Calculations on an F atom (bonded to Hf of the surface; accepting an H bond from O) of reacted HF (split into F (on Hf) and H (on O)) on clean m-HfO2(-111) (surface coverage 0.76 nm⁻²) with r²SCAN+rVV10 (remark: other products may be lower) yield a F–Hf(surf) bond length of 1.97 angstrom, a H···acceptor distance of the hydrogen bond accepted from O of 1.98 angstrom and a height above the topmost non-hydrogen atom of the adsorbate-free surface of 0.6 angstrom.
Calculations on an F atom (bonded to Hf; accepting an H bond from O; one of 3 alike) of intact adsorbed HfF4 on surface-hydroxylated (0001) α-Al2O3 (areal density of bridging OH = 15.3 nm⁻²) (surface coverage 0.73 nm⁻²) with r²SCAN+rVV10 yield a length of the F–Hf bond of 1.97 angstrom, a H···acceptor distance of the hydrogen bond accepted from O of 1.74 angstrom and a height above the topmost non-hydrogen atom of the adsorbate-free surface of 2.1 angstrom.